- Sc2ZrN2 (space group R-3m, rhombohedral): r2SCAN logarithmic derivative of the magnetic moment with respect to volume 0.18, bulk modulus 137 GPa
- Hf2RuGa3 (space group P6_3/mmc, hexagonal): r2SCAN logarithmic derivative of the magnetic moment with respect to volume 1.00, bulk modulus 159 GPa
- La9In2Sn (space group P4/mmm): r2SCAN logarithmic derivative of the magnetic moment with respect to volume 9.21, bulk modulus 38.5 GPa
- ZrFe4P2 (space group P4_2/mnm, tetragonal): r2SCAN logarithmic derivative of the magnetic moment with respect to volume 1.24, bulk modulus 154 GPa
- BiVSe2 (space group C2, monoclinic): r2SCAN logarithmic derivative of the magnetic moment with respect to volume 0.48, bulk modulus 61.3 GPa
- FeVTe3 (space group P2_1/m, monoclinic): r2SCAN+rVV10 logarithmic derivative of the magnetic moment with respect to volume 0.53, bulk modulus 24.8 GPa
- CaMnGa4 (space group Pmma, orthorhombic): r2SCAN logarithmic derivative of the magnetic moment with respect to volume 1.18, bulk modulus 55.4 GPa
- YZrIn2 (space group P4/mmm): r2SCAN logarithmic derivative of the magnetic moment with respect to volume 1.15, bulk modulus 78.4 GPa
- TiIr (space group Pm-3m): r2SCAN logarithmic derivative of the magnetic moment with respect to volume 1.71, bulk modulus 230 GPa
- Sr5Ca (space group Pmmn, orthorhombic): r2SCAN logarithmic derivative of the magnetic moment with respect to volume 3.30, bulk modulus 12.1 GPa
- ScMg3Ni4 (space group P4/mmm, tetragonal): r2SCAN logarithmic derivative of the magnetic moment with respect to volume 4.12, bulk modulus 97.1 GPa
- Co5In6 (space group Immm): r2SCAN logarithmic derivative of the magnetic moment with respect to volume 2.27, bulk modulus 98.2 GPa
- CoIrGa2 (space group Fm-3m, cubic): r2SCAN logarithmic derivative of the magnetic moment with respect to volume 1.81, bulk modulus 199 GPa
- Y2Co2In (space group Immm, orthorhombic): r2SCAN logarithmic derivative of the magnetic moment with respect to volume 1.53, bulk modulus 70.7 GPa
- LaNi4Pt (space group Cmmm, orthorhombic): r2SCAN logarithmic derivative of the magnetic moment with respect to volume 1.62, bulk modulus 156 GPa
- Zr4FeCu3 (space group P4/mmm, tetragonal): r2SCAN logarithmic derivative of the magnetic moment with respect to volume 1.72, bulk modulus 123 GPa
- Hf3Fe2Si3 (space group Cmcm, orthorhombic): r2SCAN logarithmic derivative of the magnetic moment with respect to volume 2.15, bulk modulus 158 GPa
- Y5GaAl2 (space group I4/mcm): r2SCAN logarithmic derivative of the magnetic moment with respect to volume 1.73, bulk modulus 55.2 GPa
- MgTiNiIr (space group F-43m, cubic): r2SCAN logarithmic derivative of the magnetic moment with respect to volume 5.39, bulk modulus 170 GPa
- FeGaV3Se8 (space group R3m, rhombohedral): r2SCAN logarithmic derivative of the magnetic moment with respect to volume 0.66, bulk modulus 57.8 GPa
- Ca2Mn12P7 (space group P-6): r2SCAN logarithmic derivative of the magnetic moment with respect to volume 1.02, bulk modulus 81.5 GPa
- Eu2Zn2P3 (space group C2/m, monoclinic): r2SCAN logarithmic derivative of the magnetic moment with respect to volume 0.02, bulk modulus 66.1 GPa
- Sr2CoOsO6 (space group P-1): r2SCAN+U logarithmic derivative of the magnetic moment with respect to volume 0.08, bulk modulus 147 GPa
- Ti5Ni6Al (space group Immm, orthorhombic): r2SCAN logarithmic derivative of the magnetic moment with respect to volume 3.33, bulk modulus 168 GPa